Formula; Space group; Functional; Lowest optical phonon at the zone centre (negative if imaginary) [cm⁻¹]
KHBr2; I4/mcm, No. 140; PBEsol; 37.15
SrZrPt2; P4/mmm, No. 123; PET-MAD-S 1.6 (machine-learned potential); 72.86
Pd7AlGe2; I4/mmm; PBEsol; 80.69
V3W3Cr2; Immm; PBEsol; 131.4
Au2GeSb; Pmmn; PET-MAD-S 1.6 (machine-learned potential); 29.35
WMo2Co2; I4mm, No. 107; EAM (force field); 115.1
InAuAs2; C2/m, No. 12; PBEsol; 51.52
PtGaGe; F-43m, No. 216; PBEsol; 163.2
SnSi3C; R3m; PBEsol; 37.18
MgSn2Sb2; Cmc21; PBEsol; 32.94
Zr5GaSn2; I4/mcm, No. 140; SevenNet-l3i5 (machine-learned potential); 59.65
Ti3Au5; P4/mmm, No. 123; MACE-MPA-0 (machine-learned potential); 52.31
Bi2OSF2; Pmc21, No. 26; PBEsol; -26.68
In2PSb; Ima2, No. 46; PBEsol; 30.08
Ca4Al2N; I41/amd, No. 141; PET-OMAD-S (machine-learned potential); 74.80
CsLuTe2; R-3m; PBEsol; 51.15